Computed values

- silicon dangling bond with two Si neighbors and one O neighbor, near the interface between Si(001) and SiO<sub>2</sub>, 1.2 Å into the Si from interface 1, total charge 0, reaction: Si-H + HCl → Si-Cl + H2: r2SCAN+rVV10 (remark: one path at one site in one model; the reactants have a lower arrangement; not checked against measurements) E<sub>IS</sub> − [E(neutral passivated site) + E(HCl, gas)] 0.25 eV